DFT results

B2GP-PLYP-D3(BJ)//ωB97X-D3(BJ) predicts that the gas-phase dissociative ionization e⁻ + ScH(NHMe)2 → Sc(NHMe)2⁺ + H + 2 e⁻ (remark: not checked against measurements) has an Eth (thermochemical, 0 K) of 8.61 eV.
PBE0-D3(BJ)//ωB97X-D3(BJ) gives the MoOF2 + O⁻ channel of DEA to gaseous MoO2F2 (remark: not checked against measurements) an Eth (thermochemical, 0 K) of 4.78 eV.
B2GP-PLYP-D3(BJ)//ωB97X-D3(BJ) predicts that the gas-phase dissociative electron attachment e⁻ + C2F5COF → CF2CF2CFO⁻ + F (parent molecule: pentafluoropropionyl fluoride) (remark: not checked against measurements) has an Eth (thermochemical, 0 K) of 3.04 eV.
ωB97M-V//ωB97X-D3(BJ) gives the gas-phase electron-impact dissociative ionization Ti(CF3)Cl3 + e⁻ → CF3⁺ + TiCl3 + 2e⁻ (remark: not checked against measurements) an Eth (thermochemical, 0 K) of 10.80 eV.
r²SCAN-D4//ωB97X-D3(BJ) predicts that the gas-phase dissociative ionization e⁻ + Zn(OtBu)2 → Zn(OtBu) + OtBu⁺ (rearranged) + 2 e⁻ (remark: not checked against measurements) has an Eth (thermochemical, 0 K) of 9.46 eV.
B2GP-PLYP-D3(BJ)//ωB97X-D3(BJ) predicts that the gas-phase dissociative ionization e⁻ + O2 → O⁺ + O + 2 e⁻ (parent molecule: oxygen) (remark: not checked against measurements) has an Eth (thermochemical, 0 K) of 18.69 eV.
B2GP-PLYP-D3(BJ)//ωB97X-D3(BJ) gives the gas-phase ion-pair formation e⁻ + NbCl4(NHMe) → NbCl4⁻ + NHMe⁺ (rearranged) + e⁻ (remark: not checked against measurements) an Eth (thermochemical, 0 K) of 6.26 eV.
PBE0-D3(BJ)//ωB97X-D3(BJ) predicts that the formation of the RuF5⁺/F⁻ ion pair in electron collisions with free RuF6 molecules (remark: not checked against measurements) has an Eth (thermochemical, 0 K) of 10.62 eV.
PBE0-D3(BJ)//ωB97X-D3(BJ) predicts that the gas-phase dissociative ionization e⁻ + CuCp(py) → Cu(py)⁺ + Cp + 2 e⁻ (py: pyridine) (remark: not checked against measurements) has an Eth (thermochemical, 0 K) of 8.66 eV.
PBE0-D3(BJ)//ωB97X-D3(BJ) predicts that the dissociative ionization channel e⁻ + Si2H5(NiPr2) → NiPr2⁺ + Si2H5 + 2e⁻ (gas phase, rearranged cation) (parent molecule: (diisopropylamino)disilane) (remark: not checked against measurements) has an Eth (thermochemical, 0 K) of 8.60 eV.
PBE0-D3(BJ)//ωB97X-D3(BJ) gives the electron-impact fragmentation of HfCl4(OH2) gas into the anion HfCl4⁻ and the cation H2O⁺ (remark: not checked against measurements) an Eth (thermochemical, 0 K) of 11.87 eV.
ωB97M-V//ωB97X-D3(BJ) predicts that the RuH + H⁻ channel of DEA to gaseous RuH2 (remark: not checked against measurements) has an Eth (thermochemical, 0 K) of 1.86 eV.